Computed values

| Crystal | System | Functional | Reacting Hf-Cl distance at the transition state [Å] | Reacting Cl-W distance at the transition state [Å] |
|---|---|---|---|---|
| W(110) (clean surface) | reaction HfCl4 → HfCl3* + Cl* at a full inhibitor layer of (3-aminopropyl)triethoxysilane (bound by APTES → SiC7H18NO2* + C2H5O*; 1.3 per nm²), less one molecule per cell,, 1.48 nm² of surface per supercell | r2SCAN+rVV10 | 3.12 | 2.69 |